spinel CoIn2S4: calculated and measured properties

Density. Calculations give 4.73 g/cm³ with r²SCAN+rVV10. In the lab it is 4.726 g/cm³ (spinel, X-ray density).